compound & space group & case & functional & S K-edge XANES first-peak cross section (BSE) [Mb] \\
\hline
kesterite CZGS & I-4 & element: S & the Bethe-Salpeter equation for an X-ray absorption spectrum (on r²SCAN's bands) & 0.19 \\